{"formula": "Be2Ge2AsP3", "sg": "Pm", "xc": "AM05", "remark": "doubtful: it includes the strain energy of another functional's geometry", "E_mix (ref. BeGeAs2 and BeGeP2, both R3m) [meV atom⁻¹]": 4.086}